First-principles data

| Formula | Space group | System | Method | Remark | Substitution energy [eV] |
|---|---|---|---|---|---|
| MgLa₂Pt₃Sn₄ | C222 | Bi on the Sn site (site 3 of 3), sublattice concentration 1/12 | PET-OMAD-S (machine-learned potential) | - | 0.29 |
| stannite Cu₂HgSnTe₄ | - | Lu on the Sn site, sublattice concentration 1/4 | DFT (PBEsol) | - | -1.50 |
| Sr10Si10O | C2/m | Ca substituting for Sr (14-fold site), 1 in 20 | rMS-RPBEl | doubtful: it includes the strain energy of another functional's geometry | -0.45 |
| TaSi₃C₄ | Amm2 | Nb on the Ta site, sublattice concentration 1/4 | HSE06 hybrid DFT | doubtful: it includes the strain energy of another functional's geometry | 0.15 |
| Ac2NOCl | P3m1 | Br substituting for Cl, 1 in 9 | PET-MAD-S 1.6 (machine-learned potential) | - | 0.58 |
| SnSi₇C₂Ge₆ | Cm | P on the C site (4-fold site), sublattice concentration 1/6 | MACE-MPA-0 (machine-learned potential) | - | -1.80 |
| La₅Y₃Sb₈ | R-3m | Sc on the Y site, sublattice concentration 1/6 | r2SCAN-L | doubtful: it includes the strain energy of another functional's geometry | 0.78 |
| Sr₂AgGa₄Ge₃ | C222 | Si on the Ga site (site 2 of 3), sublattice concentration 1/12 | r2SCAN meta-GGA | - | 0.79 |
| La₂Ag₄InGa₃ | P-4m2 | Si on the In site, sublattice concentration 1/4 | r2SCAN+SOC | doubtful: it includes the strain energy of another functional's geometry | 0.23 |
| HfZrAsP | P6₃mc | Nb on the Zr site, sublattice concentration 1/8 | HSE06 hybrid DFT | - | 1.43 |
| La₆CoTe₂ | P31m | Y on the La site (13-fold site), sublattice concentration 1/18 | PET-OMat-S (machine-learned potential) | - | 0.30 |
| Nb₁₃Rh₃ | Amm2 | Au on the Rh site (next to 12 Nb and 2 Rh), sublattice concentration 1/6 | r2SCAN meta-GGA | - | 0.72 |